Simulation summary

Q: What does ωB97X-D3(BJ) give for the gas-phase oxidative addition CoCp(CO) + HBr → CoHCpBr(CO) (remark: a species has a lower, rearranged form)?
A: The Hirshfeld charge at the Co center of the product is 0.04 e.